Computed values

crystal; system; functional; remark; co-adsorption energy of both molecules before reaction (negative if bound) [eV]; reaction energy (from the separated reactants to the separated products) [eV]; reaction energy (from the separated reactants to the adsorbed products, before desorption) [eV]; desorption energy of both gaseous products [eV]
(101)-oriented α-cristobalite SiO2 with 4.9 single surface silanol groups per square nanometer; etch step (*O)Si(CH3)3 + HF(g) + H2O(g) → *OH + H2O(g) + SiF(CH3)3(g) (HF breaking the last Si-O back bond, with H2O as the proton's relay), 1.63 nm² cell; r²SCAN+rVV10; not checked against measurements; -1.50; -0.16; -1.37; 1.20